DFT results

Mg5PdZn4 (space group P4/mmm) by DFT (r2SCAN) → formation energy from the elements -0.22 eV per atom